Calculated properties

At the N12-SX level, the (11-20) surface of MgInVCl6 (P312) (12.6 Å film) shows a calculated band gap of 2.3 eV.
At the r²SCAN level, Sr₂Sb₂O₂Te₃ (C2/m, No. 12) shows a ΔEf of -1.5 eV per atom.
According to PBEsol, aluminum incorporated on the gallium sublattice in Ga₃Pd₂Ca (P6/mmm, No. 191) (site fraction 1/18) has a ΔE_sub of -0.2 eV.
At the vdW-DF-C09 level, WCr4 (I4/m) shows a density of states N(E) averaged over approximately EF ± 0.2 eV of 0.686 states/eV per atom.